Relaxed structures from a DFT study of the reaction O-H* + Pt(acac)2 → O-Pt(acac)* + Hacac (first ligand exchange) on hydroxylated α-Al2O3(0001), with 15.3 bridging OH per nm²

They can include metastable forms, forms that only their symmetry keeps from distorting, and reference structures, such as a clean host or a free molecule. Many lattices were held, and may come from another functional. Learned potentials proposed many of the starting structures, and made any amorphous part.

A slab (49 Al, 10 C, 35 H, 88 O and 1 Pt atoms), relaxed in r2SCAN+rVV10 with the first 35 atoms held:
183
Lattice="12.5758 0 0 -6.2879 10.891 0 0 0 27.5" pbc="T T F"
Al 0.001 0 6
Al 8.085 1.556 6
Al 3.594 3.112 6
Al -0.897 4.668 6
Al 7.187 6.224 6
Al 2.696 7.78 6
Al -1.796 9.335 6
O 11.002 0.59 6.137
O 1.299 1.069 6.137
O 3.871 1.453 6.137
O 6.511 2.146 6.137
O 9.383 2.625 6.137
O -0.621 3.009 6.137
O 2.019 3.702 6.137
O 4.892 4.181 6.137
O 7.464 4.565 6.137
O -2.472 5.258 6.137
O 0.401 5.737 6.137
O 2.972 6.121 6.137
O 5.612 6.814 6.137
O -4.091 7.293 6.137
O -1.519 7.677 6.137
O 1.121 8.369 6.137
O 3.994 8.848 6.137
O 6.565 9.233 6.137
O -3.37 9.925 6.137
O -0.498 10.404 6.137
O 2.074 10.788 6.137
Al 5.39 1.038 7.002
Al 0.899 2.594 7.002
Al 8.984 4.149 7.002
Al 4.492 5.705 7.002
Al 0.001 7.261 7.002
Al -4.49 8.817 7.002
Al 3.594 10.373 7.002
Al 2.697 0.516 7.275
Al 10.777 2.074 7.277
Al 6.291 3.632 7.28
Al 1.797 5.189 7.278
Al -2.695 6.742 7.28
Al 5.391 8.298 7.283
Al 0.9 9.857 7.28
O 4.279 0.068 8.278
O 6.791 0.563 8.276
O 9.601 0.933 8.275
O -0.214 1.619 8.279
O 2.298 2.108 8.267
O 5.11 2.488 8.274
O 7.87 3.18 8.278
O 10.381 3.67 8.272
O 0.616 4.044 8.278
O 3.371 4.737 8.287
O 5.885 5.226 8.276
O 8.699 5.6 8.277
O -1.11 6.29 8.276
O 1.402 6.784 8.287
O 4.195 7.149 8.293
O 6.971 7.848 8.274
O -3.091 8.341 8.272
O -0.275 8.712 8.281
O 2.476 9.404 8.284
O 4.99 9.893 8.277
O -4.771 10.268 8.275
Al 3.601 3.1 9.132
Al -0.905 4.665 9.144
Al -1.793 9.336 9.149
Al 8.091 1.56 9.155
Al 7.183 6.225 9.154
Al 2.689 7.79 9.17
Al 6.291 10.88 9.152
Al 5.405 1.036 9.609
Al 0.882 2.569 9.589
Al 8.975 4.154 9.61
Al 4.487 5.712 9.618
Al 0.001 7.276 9.608
Al -4.486 8.819 9.605
Al 3.593 10.379 9.612
O 2.211 3.543 10.429
O 5.803 6.718 10.442
O -1.528 7.9 10.442
O 8.363 0.134 10.455
O 11.194 0.485 10.464
O 1.12 0.961 10.46
O 3.885 1.669 10.462
O 6.695 2.045 10.467
O 9.205 2.527 10.459
O -0.616 3.244 10.455
O 4.688 4.076 10.463
O 7.46 4.793 10.46
O -2.283 5.151 10.457
O 0.22 5.648 10.461
O 2.934 6.323 10.527
O 8.299 7.19 10.454
O 1.32 8.239 10.5
O 3.813 8.738 10.456
O 6.574 9.466 10.453
O -3.178 9.814 10.464
O -0.676 10.295 10.458
Al 1.778 5.081 11.261
Al 2.707 0.51 11.384
Al 10.787 2.085 11.388
Al 6.294 3.646 11.415
Al -2.705 6.752 11.372
Al 5.421 8.316 11.384
Al 0.91 9.868 11.395
Al -0.011 0.031 11.722
Al 8.065 1.594 11.725
Al 3.607 3.105 11.695
Al -0.935 4.711 11.722
Al 7.164 6.238 11.727
Al -1.798 9.353 11.716
Al 2.719 7.838 11.767
O 0.625 4.334 12.534
O 8.711 5.763 12.543
O 4.293 7.355 12.517
O -0.25 8.871 12.515
O 6.927 0.461 12.59
O 9.613 1.118 12.562
O -0.406 1.559 12.62
O 2.455 2.007 12.597
H 0.36 2.158 12.643
O 5.111 2.688 12.603
O 7.659 3.111 12.612
O -2.025 3.564 12.614
O 3.145 4.643 12.592
O 6.033 5.122 12.599
H 5.129 5.479 12.604
O -1.339 6.233 12.613
O 6.795 7.779 12.61
O -2.935 8.231 12.602
H 7.562 8.377 12.634
O 2.297 9.381 12.601
O 5.151 9.8 12.588
H 3.041 10.009 12.634
O -4.754 10.445 12.559
O -2.206 10.876 12.628
H 4.846 0.59 12.662
H 8.383 3.756 12.673
H -0.61 6.873 12.65
H 2.474 6.099 13.137
O 1.799 6.808 13.055
H 7.259 0.158 13.439
H 2.848 1.722 13.428
H 5.311 3.099 13.45
H -1.621 3.284 13.44
H -2.532 7.908 13.413
H 5.466 9.485 13.44
H 9.769 1.372 13.472
H 0.795 4.422 13.481
H 2.766 4.384 13.46
H 8.858 5.968 13.467
H 4.413 7.371 13.475
H -0.071 8.829 13.462
H -4.592 10.685 13.472
H 6.308 5.763 14.933
O 1.851 4.233 14.965
H -1.855 9.68 14.954
O 3.79 6.549 15.059
Pt 1.892 7.219 15.091
O 0.093 8.041 15.056
C 4.371 5.622 15.749
H -2.573 8.232 15.667
C -1.865 9.049 15.85
C 5.84 5.867 15.92
C 2.532 3.912 15.965
C -0.504 8.474 16.109
H 1.522 2.045 16.26
C 3.794 4.477 16.288
H 6.014 6.89 16.264
H 6.297 5.153 16.605
H -2.227 9.625 16.701
C 1.982 2.83 16.864
H 4.402 3.936 17.004
O 2.149 7.453 17.029
C 0.001 8.423 17.408
H 2.734 2.408 17.532
H 1.187 3.27 17.476
C 1.253 7.935 17.799
H -0.638 8.812 18.191
C 1.649 7.959 19.246
H 2.563 8.548 19.362
H 1.879 6.942 19.574
H 0.868 8.376 19.879

A slab (49 Al, 10 C, 35 H, 88 O and 1 Pt atoms), relaxed in r2SCAN+rVV10 with the first 35 atoms held:
183
Lattice="12.5758 0 0 -6.2879 10.891 0 0 0 27.5" pbc="T T F"
Al 0.001 0 6
Al 8.085 1.556 6
Al 3.594 3.112 6
Al -0.897 4.668 6
Al 7.187 6.224 6
Al 2.696 7.78 6
Al -1.796 9.335 6
O 11.002 0.59 6.137
O 1.299 1.069 6.137
O 3.871 1.453 6.137
O 6.511 2.146 6.137
O 9.383 2.625 6.137
O -0.621 3.009 6.137
O 2.019 3.702 6.137
O 4.892 4.181 6.137
O 7.464 4.565 6.137
O -2.472 5.258 6.137
O 0.401 5.737 6.137
O 2.972 6.121 6.137
O 5.612 6.814 6.137
O -4.091 7.293 6.137
O -1.519 7.677 6.137
O 1.121 8.369 6.137
O 3.994 8.848 6.137
O 6.565 9.233 6.137
O -3.37 9.925 6.137
O -0.498 10.404 6.137
O 2.074 10.788 6.137
Al 5.39 1.038 7.002
Al 0.899 2.594 7.002
Al 8.984 4.149 7.002
Al 4.492 5.705 7.002
Al 0.001 7.261 7.002
Al -4.49 8.817 7.002
Al 3.594 10.373 7.002
Al 2.696 0.517 7.277
Al 10.78 2.073 7.28
Al 6.292 3.631 7.277
Al 1.796 5.192 7.28
Al -2.695 6.742 7.278
Al 5.389 8.299 7.283
Al 0.901 9.853 7.279
O 4.274 0.065 8.273
O 6.79 0.559 8.273
O 9.603 0.931 8.276
O -0.211 1.624 8.283
O 2.297 2.121 8.282
O 5.109 2.486 8.272
O 7.871 3.177 8.279
O 10.382 3.669 8.274
O 0.62 4.044 8.285
O 3.374 4.737 8.28
O 5.887 5.226 8.275
O 8.699 5.599 8.277
O -1.114 6.287 8.272
O 1.401 6.781 8.282
O 4.202 7.151 8.289
O 6.969 7.847 8.28
O -3.099 8.34 8.272
O -0.282 8.71 8.274
O 2.481 9.4 8.282
O 4.993 9.893 8.28
O -4.774 10.27 8.28
Al 3.602 3.117 9.125
Al -0.901 4.668 9.142
Al -1.798 9.331 9.145
Al 0.003 0.001 9.154
Al 8.093 1.55 9.151
Al 7.185 6.222 9.151
Al 2.693 7.784 9.181
Al 5.398 1.028 9.597
Al 0.904 2.601 9.615
Al 8.977 4.146 9.606
Al 4.487 5.712 9.605
Al -0.004 7.269 9.604
Al -4.497 8.815 9.609
Al 3.596 10.362 9.614
O 3.865 1.66 10.44
O 4.707 4.064 10.444
O -1.541 7.891 10.431
O -0.689 10.295 10.442
O 8.366 0.12 10.455
O 11.193 0.478 10.469
O 1.12 0.972 10.474
O 6.7 2.027 10.456
O 9.202 2.517 10.46
O -0.617 3.232 10.464
O 2.212 3.604 10.502
O 7.458 4.789 10.458
O -2.289 5.137 10.458
O 0.203 5.637 10.457
O 2.965 6.328 10.498
O 5.796 6.704 10.459
O 8.295 7.184 10.461
O 1.317 8.24 10.464
O 3.804 8.735 10.475
O 6.567 9.462 10.467
O -3.19 9.808 10.468
Al 2.697 0.502 11.388
Al 10.78 2.07 11.386
Al 6.307 3.618 11.383
Al 1.755 5.227 11.394
Al -2.694 6.736 11.373
Al 5.384 8.301 11.393
Al 0.904 9.849 11.369
Al 12.558 0.02 11.725
Al 8.066 1.572 11.723
Al 3.616 3.059 11.653
Al -0.92 4.674 11.705
Al 7.162 6.242 11.72
Al -1.809 9.344 11.709
Al 2.646 7.761 11.802
O 5.133 2.647 12.544
H 4.218 5.231 12.516
O -0.262 8.895 12.472
O 6.939 0.443 12.593
H 4.847 0.579 12.641
O 9.613 1.101 12.563
O -0.411 1.548 12.632
O 2.486 2.025 12.633
H 0.341 2.166 12.638
O 7.666 3.101 12.609
O -2.034 3.553 12.608
H 8.406 3.73 12.649
O 0.642 4.227 12.584
O 3.38 4.681 12.572
O 5.995 5.121 12.559
O 8.706 5.762 12.554
O -1.311 6.202 12.605
H -0.54 6.799 12.592
O 4.239 7.331 12.567
O 6.769 7.765 12.624
O -2.925 8.212 12.611
O 2.269 9.326 12.625
O 5.147 9.786 12.612
H 3.04 9.92 12.643
O -4.761 10.451 12.577
O -2.214 10.874 12.614
O 1.592 6.609 12.725
H 7.53 8.371 12.651
H 7.314 0.08 13.401
H 2.924 1.722 13.436
H 5.266 2.97 13.445
H -1.635 3.27 13.436
H 0.671 4.699 13.43
H -2.505 7.894 13.416
H 0.039 8.739 13.378
H 5.526 9.48 13.44
H 9.769 1.359 13.472
H 6.155 4.879 13.48
H 8.858 5.998 13.47
H 4.389 7.49 13.5
H -4.603 10.732 13.479
H 3.144 4.642 13.563
Pt 1.49 6.459 14.769
O 0.505 8.171 14.829
H -1.411 9.867 14.772
H 0.501 2.852 14.942
O 2.551 4.749 14.86
O 5.187 4.019 15.035
H -0.087 10.765 15.479
C 2.319 3.693 15.598
C -0.781 9.938 15.664
C 4.755 3.22 15.881
C 0.898 3.307 15.86
C -0.008 8.676 15.895
C 3.363 2.921 16.067
H 0.293 4.186 16.086
H 6.624 2.235 16.212
H -1.39 10.194 16.531
H 3.103 2.086 16.709
H 0.818 2.58 16.668
C 5.751 2.54 16.795
O 1.455 6.237 16.751
C 0.129 8.166 17.185
H 5.335 1.687 17.333
H 6.094 3.278 17.527
C 0.848 7.024 17.551
H -0.352 8.723 17.979
C 0.951 6.629 18.995
H 0.521 5.633 19.132
H 2.005 6.565 19.278
H 0.442 7.334 19.651

A slab (49 Al, 10 C, 35 H, 88 O and 1 Pt atoms), relaxed in r2SCAN+rVV10 with the first 35 atoms held:
183
Lattice="12.5758 0 0 -6.2879 10.891 0 0 0 27.5" pbc="T T F"
Al 0.001 0 6
Al 8.085 1.556 6
Al 3.594 3.112 6
Al -0.897 4.668 6
Al 7.187 6.224 6
Al 2.696 7.78 6
Al -1.796 9.335 6
O 11.002 0.59 6.137
O 1.299 1.069 6.137
O 3.871 1.453 6.137
O 6.511 2.146 6.137
O 9.383 2.625 6.137
O -0.621 3.009 6.137
O 2.019 3.702 6.137
O 4.892 4.181 6.137
O 7.464 4.565 6.137
O -2.472 5.258 6.137
O 0.401 5.737 6.137
O 2.972 6.121 6.137
O 5.612 6.814 6.137
O -4.091 7.293 6.137
O -1.519 7.677 6.137
O 1.121 8.369 6.137
O 3.994 8.848 6.137
O 6.565 9.233 6.137
O -3.37 9.925 6.137
O -0.498 10.404 6.137
O 2.074 10.788 6.137
Al 5.39 1.038 7.002
Al 0.899 2.594 7.002
Al 8.984 4.149 7.002
Al 4.492 5.705 7.002
Al 0.001 7.261 7.002
Al -4.49 8.817 7.002
Al 3.594 10.373 7.002
Al 2.696 0.517 7.277
Al 10.78 2.073 7.28
Al 6.292 3.631 7.277
Al 1.796 5.192 7.28
Al -2.695 6.742 7.278
Al 5.389 8.299 7.284
Al 0.901 9.853 7.279
O 4.274 0.065 8.273
O 6.79 0.559 8.272
O 9.603 0.931 8.276
O -0.211 1.624 8.283
O 2.297 2.121 8.282
O 5.109 2.486 8.272
O 7.871 3.177 8.279
O 10.382 3.669 8.274
O 0.621 4.044 8.285
O 3.374 4.737 8.28
O 5.887 5.226 8.275
O 8.699 5.598 8.277
O -1.114 6.287 8.272
O 1.401 6.781 8.282
O 4.202 7.151 8.289
O 6.969 7.847 8.28
O -3.098 8.34 8.271
O -0.282 8.71 8.274
O 2.481 9.4 8.282
O 4.993 9.893 8.28
O -4.774 10.27 8.28
Al 3.602 3.116 9.126
Al -0.901 4.667 9.142
Al -1.798 9.331 9.144
Al 0.003 0.001 9.154
Al 8.093 1.55 9.151
Al 7.185 6.222 9.151
Al 2.693 7.784 9.182
Al 5.399 1.028 9.597
Al 0.904 2.601 9.615
Al 8.977 4.146 9.606
Al 4.487 5.711 9.605
Al -0.004 7.269 9.604
Al -4.497 8.815 9.609
Al 3.596 10.362 9.614
O 3.865 1.66 10.44
O 4.707 4.064 10.445
O -1.541 7.891 10.431
O -0.689 10.294 10.442
O 8.366 0.12 10.455
O 11.193 0.478 10.468
O 1.12 0.972 10.474
O 6.7 2.027 10.456
O 9.202 2.517 10.46
O -0.617 3.232 10.464
O 2.212 3.604 10.502
O 7.458 4.788 10.459
O -2.289 5.137 10.458
O 0.203 5.636 10.458
O 2.964 6.327 10.499
O 5.796 6.704 10.46
O 8.295 7.184 10.461
O 1.317 8.24 10.464
O 3.804 8.735 10.476
O 6.567 9.461 10.467
O -3.19 9.807 10.468
Al 2.697 0.502 11.387
Al 10.781 2.07 11.385
Al 6.307 3.618 11.384
Al 1.755 5.227 11.395
Al -2.695 6.735 11.373
Al 5.384 8.3 11.393
Al 0.904 9.849 11.369
Al 12.558 0.02 11.725
Al 8.067 1.572 11.723
Al 3.616 3.059 11.653
Al -0.92 4.674 11.705
Al 7.163 6.242 11.72
Al -1.809 9.344 11.708
Al 2.646 7.76 11.803
O 5.133 2.647 12.544
H 4.215 5.233 12.518
O -0.263 8.895 12.471
O 6.939 0.443 12.594
H 4.847 0.579 12.641
O 9.614 1.101 12.562
O -0.411 1.548 12.631
O 2.486 2.025 12.633
H 0.341 2.166 12.639
O 7.666 3.1 12.609
O -2.034 3.552 12.608
H 8.406 3.73 12.649
O 0.642 4.226 12.584
O 3.379 4.681 12.574
O 5.996 5.12 12.56
O 8.706 5.762 12.554
O -1.311 6.202 12.606
H -0.541 6.799 12.593
O 4.239 7.331 12.568
O 6.77 7.764 12.624
O -2.925 8.212 12.611
O 2.27 9.326 12.626
O 5.147 9.786 12.612
H 3.04 9.921 12.642
O -4.76 10.45 12.577
O -2.214 10.875 12.614
O 1.592 6.61 12.726
H 7.531 8.37 12.65
H 7.317 0.079 13.4
H 2.925 1.72 13.435
H 5.265 2.97 13.445
H -1.633 3.268 13.435
H 0.672 4.692 13.433
H -2.503 7.893 13.415
H 0.035 8.738 13.379
H 5.526 9.48 13.44
H 9.774 1.359 13.47
H 6.157 4.878 13.481
H 8.858 5.998 13.469
H 4.388 7.49 13.501
H -4.601 10.729 13.479
H 3.142 4.64 13.564
Pt 1.487 6.461 14.77
O 0.503 8.175 14.829
H -1.414 9.867 14.786
O 2.544 4.749 14.862
H 0.499 2.83 14.97
O 5.178 4.012 15.032
H -0.081 10.776 15.459
C 2.313 3.698 15.607
C -0.77 9.95 15.666
C 4.748 3.221 15.886
C 0.892 3.315 15.874
C 0.008 8.691 15.898
C 3.356 2.926 16.078
H 0.282 4.198 16.073
H 6.588 2.182 16.204
H -1.365 10.216 16.54
H 3.096 2.097 16.725
H 0.813 2.612 16.704
C 5.748 2.547 16.8
O 1.452 6.241 16.752
C 0.163 8.193 17.19
H 5.321 1.738 17.393
H 6.147 3.306 17.481
C 0.864 7.04 17.554
H -0.302 8.76 17.988
C 0.947 6.634 18.997
H 0.347 5.731 19.15
H 1.979 6.381 19.247
H 0.586 7.415 19.664

A slab (49 Al, 10 C, 35 H, 88 O and 1 Pt atoms), relaxed in r2SCAN+rVV10 with the first 35 atoms held:
183
Lattice="12.5758 0 0 -6.2879 10.891 0 0 0 27.5" pbc="T T F"
Al 0.001 0 6
Al 8.085 1.556 6
Al 3.594 3.112 6
Al -0.897 4.668 6
Al 7.187 6.224 6
Al 2.696 7.78 6
Al -1.796 9.335 6
O 11.002 0.59 6.137
O 1.299 1.069 6.137
O 3.871 1.453 6.137
O 6.511 2.146 6.137
O 9.383 2.625 6.137
O -0.621 3.009 6.137
O 2.019 3.702 6.137
O 4.892 4.181 6.137
O 7.464 4.565 6.137
O -2.472 5.258 6.137
O 0.401 5.737 6.137
O 2.972 6.121 6.137
O 5.612 6.814 6.137
O -4.091 7.293 6.137
O -1.519 7.677 6.137
O 1.121 8.369 6.137
O 3.994 8.848 6.137
O 6.565 9.233 6.137
O -3.37 9.925 6.137
O -0.498 10.404 6.137
O 2.074 10.788 6.137
Al 5.39 1.038 7.002
Al 0.899 2.594 7.002
Al 8.984 4.149 7.002
Al 4.492 5.705 7.002
Al 0.001 7.261 7.002
Al -4.49 8.817 7.002
Al 3.594 10.373 7.002
Al 2.696 0.517 7.275
Al 10.778 2.074 7.277
Al 6.291 3.633 7.28
Al 1.797 5.189 7.279
Al -2.696 6.742 7.28
Al 5.391 8.298 7.283
Al 0.9 9.856 7.279
O 4.278 0.067 8.276
O 6.79 0.563 8.275
O 9.602 0.933 8.274
O -0.213 1.62 8.279
O 2.298 2.111 8.27
O 5.109 2.488 8.274
O 7.869 3.18 8.278
O 10.381 3.67 8.271
O 0.616 4.045 8.279
O 3.371 4.738 8.286
O 5.885 5.226 8.276
O 8.699 5.6 8.277
O -1.11 6.289 8.278
O 1.401 6.783 8.285
O 4.197 7.149 8.292
O 6.971 7.848 8.275
O -3.092 8.34 8.273
O -0.276 8.711 8.281
O 2.476 9.403 8.283
O 4.991 9.894 8.277
O -4.771 10.268 8.277
Al 3.599 3.106 9.132
Al -0.904 4.664 9.143
Al -1.794 9.335 9.149
Al 8.091 1.559 9.152
Al 7.183 6.225 9.156
Al 2.691 7.787 9.168
Al -6.284 10.884 9.152
Al 5.403 1.037 9.604
Al 0.887 2.579 9.594
Al 8.975 4.154 9.609
Al 4.487 5.712 9.62
Al 0 7.27 9.608
Al -4.488 8.817 9.606
Al 3.596 10.378 9.61
O 8.364 0.132 10.45
O 2.21 3.555 10.442
O 5.801 6.716 10.445
O -1.528 7.898 10.445
O 11.194 0.485 10.464
O 1.121 0.966 10.465
O 3.881 1.666 10.46
O 6.694 2.041 10.466
O 9.202 2.525 10.458
O -0.62 3.242 10.451
O 4.692 4.072 10.459
O 7.461 4.792 10.46
O -2.282 5.15 10.454
O 0.226 5.648 10.471
O 2.939 6.33 10.525
O 8.298 7.188 10.457
O 1.318 8.237 10.494
O 3.811 8.739 10.456
O 6.573 9.468 10.455
O -3.178 9.811 10.465
O -0.679 10.296 10.451
Al 1.789 5.108 11.311
Al 2.705 0.506 11.38
Al 10.783 2.084 11.385
Al 6.295 3.644 11.411
Al -2.708 6.747 11.378
Al 5.414 8.315 11.388
Al 0.908 9.862 11.374
Al -0.011 0.031 11.724
Al 8.063 1.589 11.721
Al 3.609 3.094 11.686
Al -0.929 4.707 11.713
Al 7.159 6.237 11.733
Al -1.796 9.346 11.717
Al 2.709 7.837 11.763
O 0.623 4.281 12.532
O 8.708 5.762 12.546
O 4.275 7.364 12.528
O -0.246 8.851 12.51
O 6.933 0.446 12.591
H 4.861 0.591 12.631
O 9.61 1.117 12.562
O -0.408 1.561 12.621
O 2.481 1.998 12.628
H 0.344 2.177 12.627
O 5.118 2.673 12.596
O 7.66 3.105 12.613
O -2.03 3.567 12.606
O 3.176 4.634 12.575
O 6.035 5.112 12.6
H 5.13 5.465 12.62
O -1.335 6.228 12.607
H -0.636 6.903 12.634
O 6.786 7.778 12.609
O -2.935 8.231 12.605
H 7.553 8.376 12.638
O 2.292 9.377 12.595
O 5.149 9.803 12.589
H 3.044 9.995 12.623
O -4.752 10.448 12.561
O -2.192 10.877 12.623
H 8.387 3.748 12.669
O 1.779 6.754 13.03
H 2.597 6.3 13.316
H 7.317 0.111 13.407
H 2.951 1.662 13.399
H 5.312 3.093 13.439
H -1.634 3.295 13.438
H 2.794 4.401 13.429
H -2.559 7.93 13.437
H -0.006 8.974 13.44
H 5.457 9.481 13.44
H 9.766 1.377 13.47
H 0.753 4.454 13.477
H 8.852 5.963 13.471
H 4.423 7.345 13.485
H -4.596 10.694 13.473
H -0.995 10.761 14.862
O 1.47 4.792 15.02
O 3.945 6.409 14.993
Pt 1.083 6.774 15.024
O 0.552 8.687 15.03
H 6.393 5.099 15.095
H 1.241 2.272 15.189
H 6.798 0.405 15.606
C 2.292 4.048 15.714
C 4.391 5.457 15.65
C -0.389 10.694 15.773
C 3.603 4.318 16.043
C 5.859 5.437 15.993
C -0.007 9.269 16.031
C 1.671 2.732 16.086
H 6.198 6.452 16.205
H 2.384 2.048 16.546
H 5.347 0.229 16.61
H 4.11 3.551 16.619
H 0.841 2.912 16.777
H 6.098 4.771 16.824
O 0.537 6.473 16.889
C -0.262 8.687 17.272
C 0.017 7.367 17.638
H -0.723 9.317 18.021
H -0.997 6.037 18.957
C -0.307 6.884 19.02
H 0.605 6.521 19.501
H -0.752 7.666 19.632

A slab (49 Al, 10 C, 35 H, 88 O and 1 Pt atoms), relaxed in r2SCAN+rVV10 with the first 35 atoms held:
183
Lattice="12.5758 0 0 -6.2879 10.891 0 0 0 27.5" pbc="T T F"
Al 0.001 0 6
Al 8.085 1.556 6
Al 3.594 3.112 6
Al -0.897 4.668 6
Al 7.187 6.224 6
Al 2.696 7.78 6
Al -1.796 9.335 6
O 11.002 0.59 6.137
O 1.299 1.069 6.137
O 3.871 1.453 6.137
O 6.511 2.146 6.137
O 9.383 2.625 6.137
O -0.621 3.009 6.137
O 2.019 3.702 6.137
O 4.892 4.181 6.137
O 7.464 4.565 6.137
O -2.472 5.258 6.137
O 0.401 5.737 6.137
O 2.972 6.121 6.137
O 5.612 6.814 6.137
O -4.091 7.293 6.137
O -1.519 7.677 6.137
O 1.121 8.369 6.137
O 3.994 8.848 6.137
O 6.565 9.233 6.137
O -3.37 9.925 6.137
O -0.498 10.404 6.137
O 2.074 10.788 6.137
Al 5.39 1.038 7.002
Al 0.899 2.594 7.002
Al 8.984 4.149 7.002
Al 4.492 5.705 7.002
Al 0.001 7.261 7.002
Al -4.49 8.817 7.002
Al 3.594 10.373 7.002
Al 2.696 0.517 7.275
Al 10.778 2.074 7.277
Al 6.291 3.633 7.28
Al 1.797 5.189 7.278
Al -2.696 6.742 7.28
Al 5.391 8.298 7.283
Al 0.9 9.856 7.279
O 4.278 0.067 8.277
O 6.79 0.563 8.275
O 9.602 0.933 8.274
O -0.213 1.62 8.279
O 2.299 2.111 8.269
O 5.109 2.488 8.274
O 7.87 3.179 8.278
O 10.381 3.67 8.271
O 0.616 4.045 8.279
O 3.371 4.738 8.286
O 5.885 5.226 8.276
O 8.699 5.6 8.277
O -1.11 6.289 8.278
O 1.402 6.783 8.285
O 4.197 7.149 8.292
O 6.971 7.848 8.275
O -3.092 8.34 8.273
O -0.276 8.711 8.281
O 2.476 9.403 8.283
O 4.991 9.894 8.277
O -4.771 10.268 8.277
Al 3.599 3.106 9.131
Al -0.904 4.664 9.143
Al -1.794 9.335 9.149
Al 8.092 1.559 9.152
Al 7.183 6.225 9.156
Al 2.691 7.787 9.168
Al -6.284 10.884 9.152
Al 5.403 1.036 9.604
Al 0.887 2.578 9.594
Al 8.975 4.154 9.609
Al 4.487 5.712 9.62
Al 0 7.27 9.608
Al -4.488 8.817 9.606
Al 3.596 10.378 9.61
O 8.364 0.132 10.449
O 2.21 3.555 10.442
O 5.801 6.716 10.445
O -1.527 7.899 10.446
O 11.194 0.485 10.464
O 1.121 0.966 10.465
O 3.882 1.665 10.46
O 6.694 2.041 10.466
O 9.203 2.525 10.457
O -0.619 3.242 10.451
O 4.692 4.072 10.458
O 7.461 4.792 10.46
O -2.282 5.15 10.454
O 0.226 5.648 10.471
O 2.939 6.33 10.525
O 8.298 7.188 10.456
O 1.318 8.237 10.495
O 3.811 8.739 10.456
O 6.573 9.468 10.455
O -3.178 9.812 10.465
O -0.678 10.296 10.452
Al 1.789 5.108 11.311
Al 2.705 0.505 11.38
Al 10.784 2.085 11.384
Al 6.296 3.644 11.41
Al -2.708 6.747 11.377
Al 5.414 8.314 11.388
Al 0.908 9.862 11.375
Al -0.01 0.031 11.724
Al 8.063 1.589 11.72
Al 3.609 3.094 11.685
Al -0.928 4.707 11.713
Al 7.16 6.237 11.732
Al -1.796 9.347 11.718
Al 2.709 7.838 11.762
O 0.623 4.281 12.533
O 8.708 5.762 12.546
O 4.275 7.363 12.529
O -0.246 8.851 12.513
O 6.934 0.445 12.591
H 4.86 0.59 12.634
O 9.61 1.117 12.561
O -0.408 1.561 12.621
O 2.481 1.998 12.627
H 0.345 2.178 12.626
O 5.119 2.673 12.595
O 7.66 3.105 12.613
O -2.03 3.567 12.606
O 3.177 4.633 12.574
O 6.035 5.112 12.599
H 5.13 5.465 12.619
O -1.335 6.228 12.607
H -0.637 6.903 12.636
O 6.786 7.778 12.609
O -2.937 8.231 12.602
H 7.553 8.376 12.637
O 2.293 9.376 12.594
O 5.149 9.803 12.589
H 3.045 9.995 12.621
O -4.752 10.448 12.561
O -2.193 10.876 12.625
H 8.387 3.748 12.668
O 1.778 6.752 13.024
H 2.596 6.295 13.306
H 7.321 0.11 13.405
H 2.949 1.663 13.399
H 5.312 3.091 13.439
H -1.633 3.294 13.438
H 2.799 4.394 13.428
H -2.562 7.929 13.435
H -0.007 8.98 13.443
H 5.457 9.482 13.441
H 9.764 1.379 13.469
H 0.75 4.462 13.477
H 8.852 5.964 13.47
H 4.425 7.344 13.485
H -4.593 10.691 13.474
H -0.895 10.809 14.908
O 1.457 4.797 15.023
O 3.956 6.404 14.999
Pt 1.103 6.783 15.026
O 0.59 8.7 15.031
H 1.22 2.279 15.138
H 6.397 5.097 15.063
H 6.926 0.43 15.612
C 4.397 5.437 15.636
C 2.288 4.037 15.688
C -0.267 10.734 15.803
C 1.669 2.714 16.038
C 3.605 4.293 16.007
C 5.866 5.402 15.975
C 0.099 9.303 16.055
H 6.205 6.41 16.224
H 2.389 2.015 16.465
H 4.114 3.51 16.559
H 5.499 0.28 16.653
H 0.854 2.878 16.751
H 6.107 4.707 16.781
O 0.599 6.497 16.904
C -0.098 8.739 17.315
C 0.149 7.412 17.673
H -0.5 9.388 18.082
H -0.938 6.195 19.04
C -0.139 6.941 19.067
H 0.747 6.451 19.478
H -0.438 7.76 19.72
